At the PET-MAD-S 1.6 (machine-learned potential) level, In$_2$Al$_3$AsBi$_4$ (space group R3m, no. 160) shows a formation energy from the elements of -0.09 eV per atom.

At the r2SCAN+D3(BJ) level, C$_4$H$_4$I$_2$ (space group P-1, no. 2) shows a formation energy from the elements of 0.05 eV per atom.